DFT results

NaCrTe2 [P-3m1] / DFT-r2SCAN / density: 5.20 g/cm³ / cohesive energy: 3.04 eV/atom